Calculated properties

Q: What does PBE+D3(BJ) give for TiMoSe2S2 (P-6m2, #187) (under biaxial strain of -3% in the (0001) plane)?
A: The average DOS within approximately ±0.2 eV of the Fermi level is 0.289 states/eV per atom, the total energy per atom referenced to zero strain is 20.07 meV/atom and the ⟨σ_∥⟩ (tension positive) is -5.682 GPa.

Q: What does DFT (LDA) give for Ag2NiSn (Pm, #6) (under biaxial strain of +0.75% in the (001) plane)?
A: The average DOS within approximately ±0.2 eV of the Fermi level is 0.430 states/eV per atom.